Computed values

formula & case & functional & remark & thermochemical threshold E$_{th}$(0 K) [eV] \\
\hline
gas-phase ion-pair formation e⁻ + NsBu2 → CH3CH2CH(CH3)NC(CH3)CH2CH3⁺ + H⁻ + e⁻ & parent molecule: di-sec-butylaminyl radical & r²SCAN-D4//ωB97X-D3(BJ) & not checked against measurements & 8.36 \\